Task: estimate the DFT-PBEsol result for Y4AgZn [P4/mmm].
Answer: D(E) averaged from about 0.4 eV below to about 0.4 eV above EF 1.237 states/eV per atom